First-principles data

Q: What does harmonic transition-state theory on rev-vdW-DF2 give for the reaction CH2CHCH* → CH2CHC* + H* on Ir(111) (remark: this method missed its lab check on barriers)?
A: The log10 of the forward rate constant in s⁻¹ (200 °C) is 10.7, the log10 of the forward rate constant in s⁻¹ (300 °C) is 11.1, the log10 of the forward rate constant in s⁻¹ (400 °C) is 11.4 and the log10 of the backward rate constant in s⁻¹ (300 °C, per site at unit coverages) is 8.5.

Task: estimate the harmonic transition-state theory on RPBE//rev-vdW-DF2 result for the surface reaction CHOH_ads → CH_ads + OH_ads at the Al/Ni-terminated (110) surface of NiAl.
Answer: log10 of the forward rate constant in s⁻¹ (200 °C) 11.6, log10 of the forward rate constant in s⁻¹ (300 °C) 11.9, log10 of the forward rate constant in s⁻¹ (400 °C) 12.1 and log10 of the backward rate constant in s⁻¹ (300 °C, per site at unit coverages) 0.8

Q: What does harmonic transition-state theory on r2SCAN+rVV10//rev-vdW-DF2 give for the reaction Al(Me-amd)(CH3)2* → Al(Me-amd)(CH3)* + CH3* on Rh(111) (Me-amd: N,N'-dimethylacetamidinate) (remark: the same calculation in rev-vdW-DF2 missed its lab check on barriers; the slab's lower magnetic state isn't used)?
A: The log10 of the forward rate constant in s⁻¹ (200 °C) is 10.0, the log10 of the forward rate constant in s⁻¹ (300 °C) is 10.5, the log10 of the forward rate constant in s⁻¹ (400 °C) is 10.8, the log10 of the backward rate constant in s⁻¹ (300 °C, per site at unit coverages) is 5.9 and the log10 of the reaction probability per collision from the gas (300 °C) is 0.0.

Q: What does harmonic transition-state theory on optB88-vdW//rev-vdW-DF2 give for the elementary step CH2C(CH2)N* + * → CH2C(CH)N* + H* on θ-CuAl2(001) with Al termination (remark: the same calculation in rev-vdW-DF2 missed its lab check on barriers; the surface itself rearranges)?
A: The log10 of the forward rate constant in s⁻¹ (200 °C) is -6.1, the log10 of the forward rate constant in s⁻¹ (300 °C) is -2.7, the log10 of the forward rate constant in s⁻¹ (400 °C) is -0.4 and the log10 of the backward rate constant in s⁻¹ (300 °C, per site at unit coverages) is 4.5.

Task: estimate the harmonic transition-state theory on RPBE//rev-vdW-DF2 result for CH2C(CH)OH* → CH2C(CH)O* + H* on Ru(10-15).
Answer: log10 of the forward rate constant in s⁻¹ (200 °C) 9.9, log10 of the forward rate constant in s⁻¹ (300 °C) 10.4, log10 of the forward rate constant in s⁻¹ (400 °C) 10.8 and log10 of the backward rate constant in s⁻¹ (300 °C, per site at unit coverages) 1.8

Q: What does harmonic transition-state theory on rev-vdW-DF2 give for the elementary step SiClI2* → SiI2* + Cl* on Si-terminated MoSi2(10-11) (hexagonal phase) (remark: this method missed its lab check on barriers; the surface itself rearranges)?
A: The log10 of the forward rate constant in s⁻¹ (200 °C) is 7.3, the log10 of the forward rate constant in s⁻¹ (300 °C) is 8.3, the log10 of the forward rate constant in s⁻¹ (400 °C) is 8.9 and the log10 of the backward rate constant in s⁻¹ (300 °C, per site at unit coverages) is 2.0.

Task: estimate the harmonic transition-state theory on RPBE//rev-vdW-DF2 result for the surface reaction COOH_ads → CO2_ads + H_ads on CoSi(100), Co/Si termination.
Answer: log10 of the forward rate constant in s⁻¹ (200 °C) 2.1, log10 of the forward rate constant in s⁻¹ (300 °C) 4.1, log10 of the forward rate constant in s⁻¹ (400 °C) 5.4 and log10 of the backward rate constant in s⁻¹ (300 °C, per site at unit coverages) 4.1

Q: What does harmonic transition-state theory on rev-vdW-DF2 give for cyclo[CH(SiCl)CHCHCHCH]* → cyclo[CH(Si)CHCHCHCH]* + Cl* on Si-terminated C54-TiSi2(111) (remark: this method missed its lab check on barriers)?
A: The log10 of the forward rate constant in s⁻¹ (200 °C) is 4.5, the log10 of the forward rate constant in s⁻¹ (300 °C) is 5.6, the log10 of the forward rate constant in s⁻¹ (400 °C) is 6.3 and the log10 of the backward rate constant in s⁻¹ (300 °C, per site at unit coverages) is 8.4.

Task: estimate the harmonic transition-state theory on r2SCAN+rVV10//rev-vdW-DF2 result for the reaction BH2Cl* → BHCl* + H* on Cu(111) (remark: the same calculation in rev-vdW-DF2 missed its lab check on barriers).
Answer: log10 of the forward rate constant in s⁻¹ (200 °C) 7.8, log10 of the forward rate constant in s⁻¹ (300 °C) 8.8, log10 of the forward rate constant in s⁻¹ (400 °C) 9.5, log10 of the backward rate constant in s⁻¹ (300 °C, per site at unit coverages) 10.6 and log10 of the reaction probability per collision from the gas (300 °C) 0.0

Task: estimate the harmonic transition-state theory on rev-vdW-DF2 result for the reaction Co(acac)* → Co(CH3C(O)CHC(CH2)O)* + H* on Co(0001) (acac: acetylacetonate) (remark: this method missed its lab check on barriers).
Answer: log10 of the forward rate constant in s⁻¹ (200 °C) 9.1, log10 of the forward rate constant in s⁻¹ (300 °C) 9.8, log10 of the forward rate constant in s⁻¹ (400 °C) 10.3 and log10 of the backward rate constant in s⁻¹ (300 °C, per site at unit coverages) 5.8

Q: What does harmonic transition-state theory on rev-vdW-DF2 give for the surface reaction CH3NCH_ads → CH3NC_ads + H_ads on IrAl(110), Al/Ir termination (remark: this method missed its lab check on barriers)?
A: The log10 of the forward rate constant in s⁻¹ (200 °C) is 2.8, the log10 of the forward rate constant in s⁻¹ (300 °C) is 4.7, the log10 of the forward rate constant in s⁻¹ (400 °C) is 6.0 and the log10 of the backward rate constant in s⁻¹ (300 °C, per site at unit coverages) is -0.7.

Task: estimate the harmonic transition-state theory on RPBE//rev-vdW-DF2 result for the surface reaction CH2NCH2(a) → CH2N(a) + CH2(a) over Si-terminated PtSi(011) (axes b < a < c).
Answer: log10 of the forward rate constant in s⁻¹ (200 °C) 5.0, log10 of the forward rate constant in s⁻¹ (300 °C) 6.5, log10 of the forward rate constant in s⁻¹ (400 °C) 7.6 and log10 of the backward rate constant in s⁻¹ (300 °C, per site at unit coverages) 5.2

Task: estimate the harmonic transition-state theory on RPBE//rev-vdW-DF2 result for the reaction MoHF4* → MoF4* + H* on Mo(110).
Answer: log10 of the forward rate constant in s⁻¹ (200 °C) 12.2, log10 of the forward rate constant in s⁻¹ (300 °C) 12.2, log10 of the forward rate constant in s⁻¹ (400 °C) 12.3 and log10 of the backward rate constant in s⁻¹ (300 °C, per site at unit coverages) 8.9

Task: estimate the harmonic transition-state theory on rev-vdW-DF2 result for the reaction SiHI2* → SiHI* + I* on Si-terminated ZrSi2(021) (axes c < a < b) (remark: this method missed its lab check on barriers).
Answer: log10 of the forward rate constant in s⁻¹ (200 °C) 12.5, log10 of the forward rate constant in s⁻¹ (300 °C) 12.5, log10 of the forward rate constant in s⁻¹ (400 °C) 12.5 and log10 of the backward rate constant in s⁻¹ (300 °C, per site at unit coverages) 4.5

Q: What does harmonic transition-state theory on RPBE//rev-vdW-DF2 give for RuCl3(a) → RuCl2(a) + Cl(a) on the Al-terminated (100) face of RuAl (remark: a bond is so stretched that an adsorbate may be little more than its pieces)?
A: The log10 of the forward rate constant in s⁻¹ (200 °C) is 12.5, the log10 of the forward rate constant in s⁻¹ (300 °C) is 12.5 and the log10 of the forward rate constant in s⁻¹ (400 °C) is 12.5.

Task: estimate the harmonic transition-state theory on r2SCAN+rVV10//rev-vdW-DF2 result for NO* → N* + O* on Al/Sc-terminated Al3Sc(111) (remark: the same calculation in rev-vdW-DF2 missed its lab check on barriers).
Answer: log10 of the forward rate constant in s⁻¹ (200 °C) 10.6, log10 of the forward rate constant in s⁻¹ (300 °C) 11.1, log10 of the forward rate constant in s⁻¹ (400 °C) 11.4 and log10 of the backward rate constant in s⁻¹ (300 °C, per site at unit coverages) -21.6

Task: estimate the harmonic transition-state theory on RPBE//rev-vdW-DF2 result for the surface reaction CoH(PF3)2_ads → Co(PF3)2_ads + H_ads on CoAl(110), Al/Co termination (remark: the saddle has no imaginary mode on a rigid slab).
Answer: log10 of the forward rate constant in s⁻¹ (200 °C) 9.6, log10 of the forward rate constant in s⁻¹ (300 °C) 10.1, log10 of the forward rate constant in s⁻¹ (400 °C) 10.4 and log10 of the backward rate constant in s⁻¹ (300 °C, per site at unit coverages) 8.2

Task: estimate the harmonic transition-state theory on r2SCAN+rVV10//rev-vdW-DF2 result for Ti(CH3)2(a) → Ti(CH2)(CH3)(a) + H(a) on TiN(100)-N/Ti (remark: the same calculation in rev-vdW-DF2 missed its lab check on barriers; the barrier may be too low, as DFT didn't follow the whole path).
Answer: log10 of the forward rate constant in s⁻¹ (200 °C) 4.8, log10 of the forward rate constant in s⁻¹ (300 °C) 6.3 and log10 of the forward rate constant in s⁻¹ (400 °C) 7.4

Q: What does harmonic transition-state theory on rev-vdW-DF2 give for the rearrangement of adsorbed Ta(NH2)Cl5 to adsorbed Ta(HCl)(NH)Cl4 on the N-terminated (10-11) surface of ε-TaN (remark: this method missed its lab check on barriers; the barrier may be too low, as DFT didn't follow the whole path)?
A: The log10 of the forward rate constant in s⁻¹ (200 °C) is -4.1, the log10 of the forward rate constant in s⁻¹ (300 °C) is -0.9, the log10 of the forward rate constant in s⁻¹ (400 °C) is 1.3 and the log10 of the backward rate constant in s⁻¹ (300 °C) is 1.5.

Task: estimate the harmonic transition-state theory on optB88-vdW//rev-vdW-DF2 result for C2* → 2 C* on the Si-terminated NiSi2(111) surface (remark: the same calculation in rev-vdW-DF2 missed its lab check on barriers; the surface itself rearranges; a much lower path may exist).
Answer: log10 of the forward rate constant in s⁻¹ (200 °C) -15.4, log10 of the forward rate constant in s⁻¹ (300 °C) -10.5, log10 of the forward rate constant in s⁻¹ (400 °C) -7.0 and log10 of the backward rate constant in s⁻¹ (300 °C, per site at unit coverages) 4.2

Task: estimate the harmonic transition-state theory on rev-vdW-DF2 result for the reaction (EtCp)* → cyclo[C(CHCH3)CHCHCHCH]* + H* on Si-terminated IrSi(011) (axes b < a < c) (remark: this method missed its lab check on barriers).
Answer: log10 of the forward rate constant in s⁻¹ (200 °C) 10.1, log10 of the forward rate constant in s⁻¹ (300 °C) 10.6, log10 of the forward rate constant in s⁻¹ (400 °C) 10.9 and log10 of the backward rate constant in s⁻¹ (300 °C, per site at unit coverages) 9.0

Task: estimate the harmonic transition-state theory on rev-vdW-DF2 result for the surface reaction Mo(NH2)Br4(ads) → Mo(NH)Br4(ads) + H(ads) on the Mo/N-terminated (001) plane of β-Mo2N (remark: this method missed its lab check on barriers).
Answer: log10 of the forward rate constant in s⁻¹ (200 °C) 1.4, log10 of the forward rate constant in s⁻¹ (300 °C) 3.5, log10 of the forward rate constant in s⁻¹ (400 °C) 4.9 and log10 of the backward rate constant in s⁻¹ (300 °C, per site at unit coverages) 1.5

Q: What does harmonic transition-state theory on rev-vdW-DF2 give for the dissociation of adsorbed SiHOH into adsorbed OH and SiH on the Si-terminated Mo5Si3(110) surface (remark: this method missed its lab check on barriers)?
A: The log10 of the forward rate constant in s⁻¹ (200 °C) is 3.3, the log10 of the forward rate constant in s⁻¹ (300 °C) is 4.8, the log10 of the forward rate constant in s⁻¹ (400 °C) is 5.9 and the log10 of the backward rate constant in s⁻¹ (300 °C, per site at unit coverages) is 6.2.

Task: estimate the harmonic transition-state theory on rev-vdW-DF2 result for *N2H4 + *F → *NH2NH + *HF on W(110) (remark: this method missed its lab check on barriers; a lower minimum lies just before the saddle).
Answer: log10 of the forward rate constant in s⁻¹ (200 °C, per site at unit coverages) 5.9, log10 of the forward rate constant in s⁻¹ (300 °C, per site at unit coverages) 7.2 and log10 of the forward rate constant in s⁻¹ (400 °C, per site at unit coverages) 8.2